{"formula": "Ru3Pt2Ni", "sg": "P3m1", "case": "(11-20) surface, 8.1 Å film", "xc": "r2SCAN meta-GGA", "surface energy γ [J m-2]": 2.68}
{"formula": "Al₃N₂As", "sg": "Cmc2₁, No. 36", "xc": "MACE-MPA-0 (machine-learned potential)", "bulk modulus K [GPa]": 145}